compound & symmetry & system & functional & result \\
\hline
RuFeVGe & F-43m & double counting: fixed, bands: r2scan, kelvin: 600 & r²SCAN+DMFT at 600 K with a fixed double counting & magnetic-ion contribution to the states at the poorer edge of the DMFT gap (0 if there is no gap or a wide band sets it) 0.00 % \\
SnFe5 & P-3m1 & double counting: fixed, bands: pbesol, kelvin: 600 & PBEsol+DMFT at 600 K with a fixed double counting & magnetic-ion contribution to the states at the poorer edge of the DMFT gap (0 if there is no gap or a wide band sets it) 0.00 %; average long-lived magnetic moment of the Fe atoms from DMFT 1.85 μB \\
ZrTiVCrGe2 & P21/m & double counting: fixed, bands: pbesol, kelvin: 600 & PBEsol+DMFT at 600 K with a fixed double counting & magnetic-ion contribution to the states at the poorer edge of the DMFT gap (0 if there is no gap or a wide band sets it) 0.00 % \\
Pd4NiSr & P-6m2 & double counting: fixed, bands: r2scan, kelvin: 600 & r²SCAN+DMFT at 600 K with a fixed double counting & magnetic-ion contribution to the states at the poorer edge of the DMFT gap (0 if there is no gap or a wide band sets it) 0.00 % \\